{"formula": "cubic titanium trialuminide", "case": "(111) face, slab thickness = 9.1 Å", "xc": "r²SCAN+rVV10", "remark": "doubtful: it includes the strain energy of another functional's geometry", "surface energy γ [J m⁻²]": 1.28}